Crystal; Symmetry; System; Method; Result
YPtAl; Pnma; (010) surface plane, 4.4 Å thick film; DFT-PBEsol; density of states within about 0.2 eV of the Fermi level 0.795 states/eV per atom
Sc2RuCo; Fm-3m; (110) surface plane, 8.8 Å thick film; DFT-HSE06; work function 3.88 eV
Ge3Si13; Pmm2; neutral Si antisite on the Ge site (Si_Ge) (site 3 of 3), calculated in a cell of 32 atoms; mBEEF; "calculated widest gap near the Fermi level 0.901 eV; calculated gap between filled and empty levels 0.901 eV"
CuAlSSe; Cc; (010) surface plane, 11.5 Å thick film; DFT-PBEsol; electron affinity 4.01 eV